Computed values

When a substitutional Be impurity at the Ga site (Be(Ga)) in GaAs (T_d configuration in charge state -1) is calculated with HSE06 at r2SCAN's lattice, the average Be–As bond length (4 bonds of the defect Be, 64-site supercell, single k-point) is 2.289 angstrom.